DFT (PBEsol) predicts that Lu3YO (Pm-3m) (at 0.5 GPa) (remark: without LO-TO splitting) has a highest phonon wavenumber at q = 0 (without LO–TO splitting) of 270 cm-1.
r2SCAN meta-GGA gives Ca4NPTe (Cmcm) (remark: without LO-TO splitting) a highest phonon wavenumber at q = 0 (without LO–TO splitting) of 502 cm-1.
r2SCAN meta-GGA predicts that ordered Cd0.5Zn0.5Te (Pmm2) (+2% biaxial strain in the (001) plane, other dimensions held) (remark: without LO-TO splitting) has a highest phonon wavenumber at q = 0 (without LO–TO splitting) of 178 cm-1.
PET-OMat-S+D3(BJ) (machine-learned potential) predicts that ordered In0.5Ga0.5Te (P3m1) (remark: without LO-TO splitting) has a highest phonon wavenumber at q = 0 (without LO–TO splitting) of 240 cm-1.